[DD-PBE0 on HSE06 geometries] AlN, Os-for-Al substitution, charge 0, spin 1/2, about Cs symmetry, nucleus: Os with 4 N at 2.00 to 2.14 Å, part of the defect and with the most spin (remark: transition-metal guests' couplings missed their lab check; the orbital term is left out, and may be large; the isotropic part lacks core polarization): dipolar hyperfine coupling constant T of ¹⁸⁹Os (A_∥ = A_iso + 2T) = 82.5 MHz
[HSE06 hybrid DFT] bixbyite In₂O₃, Os-for-In substitution, charge +2, spin 3/2, on the In site with 6 O at a mean 2.18 Å, about S6 symmetry, nucleus: Os with 6 O at 1.97 to 1.98 Å, part of the defect and with the most spin (remark: transition-metal guests' couplings missed their lab check; the orbital term is left out, and may be large; the isotropic part lacks core polarization; in a test radical the isotropic part was over 25% off the all-electron value): dipolar hyperfine coupling constant T of ¹⁸⁹Os (A_∥ = A_iso + 2T) = 2.80 MHz